Calculated properties

When Rb2LiFeF6 (#164) is calculated with r²SCAN, the largest local magnetic moment (spin contribution) is 4.235 μB.